Computed values

Q: What does PBEsol+DMFT give for tetragonal MnInGe [#107]?
A: The maximum long-time d-shell magnetic moment in the paramagnetic phase is 2.942 μ_B and the instantaneous d-shell moment (maximum over sites) is 3.235 μ_B.

Task: estimate the PBEsol+DMFT result for orthorhombic Mn₅Co₆Zn [#65].
Answer: maximum long-time d-shell magnetic moment in the paramagnetic phase 3.195 μ_B and instantaneous d-shell moment (maximum over sites) 3.428 μ_B